(101) face of α-cristobalite SiO2 bearing 2.4 –OSi(CH3)3 and 2.4 –OH groups per square nanometer, band of the antisymmetric deformation of CH3 bonded to Si (4 modes per cell) at the reacting site before the step O-H* + SiMe3(NMe2) → O-SiMe3* + HNMe2, 1.6 nm² cell
functional: r²SCAN+rVV10
remark: such values missed their lab check in r2SCAN+rVV10; one of several forms of this termination
minimum harmonic wavenumber among the band's modes: 1440 cm-1
ω_harm (highest mode of the band): 1456 cm-1

β-Si3N4(0001) with 6.0 NH2 and 6.0 NH per nm², band of the rock of NH2 bonded to Si (mixed with the wag of NH2 bonded to Hf and Si; the higher in wavenumber of 2 such; 2 modes per cell) at the reacting site after the step N-H* + HfBr4 → N-HfBr3* + HBr, 1.5 nm² cell
functional: r²SCAN+rVV10
remark: such values missed their lab check in r2SCAN+rVV10; the product may have lower forms
minimum harmonic wavenumber among the band's modes: 886 cm-1
ω_harm (highest mode of the band): 902 cm-1
ν̃_harm (E ⊥ surface): 902 cm-1
harmonic frequency for in-plane polarization: 894 cm-1

Si(100)-(2×1) surface made up of H–Si–Si–NH2 dimers with all NH2 groups on one side of the row, band of the bend of SiH bonded to three Si (2 modes per cell) at the reacting site before the step N-H* + Hf(NEtMe)4 → N-Hf(NEtMe)3* + HNEtMe, 1.2 nm² cell
functional: r²SCAN+rVV10
minimum harmonic wavenumber among the band's modes: 609 cm-1
ω_harm (highest mode of the band): 623 cm-1